First-principles data

formula, theory, remark, result
Pnma CaSc2O4(101) on Pmc21 AlGaN2(010) [wurtzite (10-10)], r2SCAN+rVV10 with HSE06 band edges, -, ΔEv (CaSc2O4 relative to AlGaN2) -1.72 eV; ΔEc (CaSc2O4 relative to AlGaN2) -0.909 eV
Bi2Te3(0001)/AlNbO4(20-1), r2SCAN+rVV10 with HSE06 band edges, -, ΔEv (Bi2Te3 relative to AlNbO4) 1.21 eV; ΔEc (Bi2Te3 relative to AlNbO4) -3.64 eV
BiOI(001)/TaON(111), r2SCAN+rVV10 with HSE06 band edges, -, ΔEv (BiOI relative to TaON) 0.212 eV; ΔEc (BiOI relative to TaON) -0.854 eV
Ar(110)/LuNbO4(010), r2SCAN+rVV10 with HSE06 band edges, -, ΔEv (Ar relative to LuNbO4) -2.43 eV; ΔEc (Ar relative to LuNbO4) 2.78 eV
Te2O5(100)/BaAgP(0001), r2SCAN+rVV10 with HSE06 band edges, -, ΔEv (Te2O5 relative to BaAgP) -1.39 eV; ΔEc (Te2O5 relative to BaAgP) 1.21 eV
HfSe3(10-1)/FeSi(110), r2SCAN+rVV10 with HSE06 band edges, -, ΔEv (HfSe3 relative to FeSi) 0.533 eV; ΔEc (HfSe3 relative to FeSi) -0.0964 eV
Ag2O3(010)/Cu2ZnGeSe4(103), r2SCAN+rVV10 with HSE06 band edges, -, ΔEv (Ag2O3 relative to Cu2ZnGeSe4) -0.858 eV; ΔEc (Ag2O3 relative to Cu2ZnGeSe4) 0.0470 eV
"MoSe2(0001)/BaMg2As2(0001), coincidence cell 2", r2SCAN+rVV10 with HSE06 band edges, -, ΔEv (MoSe2 relative to BaMg2As2) -0.873 eV; ΔEc (MoSe2 relative to BaMg2As2) -1.05 eV
P42/mnm MgF2(110) on P4mm PbTiO3(100), r2SCAN+rVV10 with HSE06 band edges, -, ΔEv (MgF2 relative to PbTiO3) -4.03 eV; ΔEc (MgF2 relative to PbTiO3) 2.75 eV
"trigonal La2O3(0001)/tetragonal BaTiO3(100), coincidence cell 2", r2SCAN+rVV10 with HSE06 band edges, -, ΔEv (La2O3 relative to BaTiO3) -0.0782 eV; ΔEc (La2O3 relative to BaTiO3) 1.91 eV
TbPO4(100)/ZrSiO4(100), r2SCAN+rVV10 with HSE06 band edges, 4f levels left out, ΔEv (TbPO4 relative to ZrSiO4) -0.000916 eV; ΔEc (TbPO4 relative to ZrSiO4) 1.42 eV
NaMgAs(101)/monoclinic Ga2O3(100), r2SCAN+rVV10 with HSE06 band edges, -, ΔEv (NaMgAs relative to Ga2O3) 3.65 eV; ΔEc (NaMgAs relative to Ga2O3) 1.23 eV
I41/amd TiO2(101) on P3221 SiO2(10-10), r2SCAN+rVV10 with HSE06 band edges, -, ΔEv (TiO2 relative to SiO2) 0.366 eV; ΔEc (TiO2 relative to SiO2) -3.91 eV
Ca3Ti2O7(100)/As2Te3(001), r2SCAN+rVV10 with HSE06 band edges, -, ΔEv (Ca3Ti2O7 relative to As2Te3) -2.31 eV; ΔEc (Ca3Ti2O7 relative to As2Te3) 1.05 eV
P-3m1 BaMg2P2(10-11) on Fm-3m PbS(100), r2SCAN+rVV10 with HSE06 band edges, -, ΔEv (BaMg2P2 relative to PbS) -0.366 eV; ΔEc (BaMg2P2 relative to PbS) 0.947 eV
Na3As(0001)/MoSe2(0001), r2SCAN+rVV10 with HSE06 band edges, -, ΔEv (Na3As relative to MoSe2) 0.899 eV; ΔEc (Na3As relative to MoSe2) 0.214 eV
P213 FeSi(100) on P42/mnm TiO2(100), r2SCAN+rVV10 with HSE06 band edges, -, ΔEv (FeSi relative to TiO2) 2.33 eV; ΔEc (FeSi relative to TiO2) 0.415 eV
cubic GeTe(111)/As2Te3(001), r2SCAN+rVV10 with HSE06 band edges, -, ΔEv (GeTe relative to As2Te3) 0.894 eV; ΔEc (GeTe relative to As2Te3) 0.510 eV
ZnTe(110)/DyNiSb(110), r2SCAN+rVV10 with HSE06 band edges, 4f levels left out, ΔEv (ZnTe relative to DyNiSb) -1.12 eV; ΔEc (ZnTe relative to DyNiSb) 0.477 eV
HfO2(010) [Pbca]/4H SiC(11-20), r2SCAN+rVV10 with HSE06 band edges, -, ΔEv (HfO2 relative to SiC) -2.90 eV; ΔEc (HfO2 relative to SiC) -0.0363 eV
InNbO4(110)/Dy2O3(110), r2SCAN+rVV10 with HSE06 band edges, 4f levels left out, ΔEv (InNbO4 relative to Dy2O3) -0.331 eV; ΔEc (InNbO4 relative to Dy2O3) -0.954 eV
RbErO2(10-14)/cubic GeTe(110), r2SCAN+rVV10 with HSE06 band edges, 4f levels left out, ΔEv (RbErO2 relative to GeTe) -2.45 eV; ΔEc (RbErO2 relative to GeTe) 2.36 eV
"cubic CsPbBr3(110)/ZnCr2O4(110), coincidence cell 2", r2SCAN+rVV10 with HSE06 band edges, -, ΔEv (CsPbBr3 relative to ZnCr2O4) 1.52 eV; ΔEc (CsPbBr3 relative to ZnCr2O4) -1.71 eV
MgMoN2(0001)/SrCaSi(100), r2SCAN+rVV10 with HSE06 band edges, -, ΔEv (MgMoN2 relative to SrCaSi) 0.623 eV; ΔEc (MgMoN2 relative to SrCaSi) 1.06 eV
InTaO4(010)/InBO3(10-11), r2SCAN+rVV10 with HSE06 band edges, -, ΔEv (InTaO4 relative to InBO3) 0.308 eV; ΔEc (InTaO4 relative to InBO3) 0.908 eV
SrTa4O11(10-12)/Ge3N4(10-10), r2SCAN+rVV10 with HSE06 band edges, -, ΔEv (SrTa4O11 relative to Ge3N4) -1.06 eV; ΔEc (SrTa4O11 relative to Ge3N4) 0.0303 eV
"P-421m BaS3(100) on P4/nmm Ba2OTe(001), fit 2", r2SCAN+rVV10 with HSE06 band edges, -, ΔEv (BaS3 relative to Ba2OTe) -1.04 eV; ΔEc (BaS3 relative to Ba2OTe) -1.00 eV
RbHgF3(100)/BaSe(100), r2SCAN+rVV10 with HSE06 band edges, -, ΔEv (RbHgF3 relative to BaSe) -1.56 eV; ΔEc (RbHgF3 relative to BaSe) -2.00 eV
Mg2Si(111)/La3TaO7(110), r2SCAN+rVV10 with HSE06 band edges, -, ΔEv (Mg2Si relative to La3TaO7) 3.41 eV; ΔEc (Mg2Si relative to La3TaO7) -0.982 eV
I4/mmm Ba2ZrO4(001) on Fm-3m SrTe(100), r2SCAN+rVV10 with HSE06 band edges, -, ΔEv (Ba2ZrO4 relative to SrTe) -1.61 eV; ΔEc (Ba2ZrO4 relative to SrTe) 0.799 eV
BAs(110)/GaAs(110), r2SCAN+rVV10 with HSE06 band edges, -, ΔEv (BAs relative to GaAs) 0.174 eV; ΔEc (BAs relative to GaAs) 0.623 eV
Mg2Ge(111)/PbSe(111), r2SCAN+rVV10 with HSE06 band edges, -, ΔEv (Mg2Ge relative to PbSe) 0.700 eV; ΔEc (Mg2Ge relative to PbSe) 0.810 eV